First-principles data

Formula, Symmetry, System, Functional, Heat of solution of Zn on Hf's site [eV], Heat of solution of Zn on Hf's site at saturation [eV], Change of volume by one atom of Zn on Hf's site [Å³]
Hf5CN4, R-3m, dilute Zn solute, r2SCAN, 1.05, 1.05, -1.9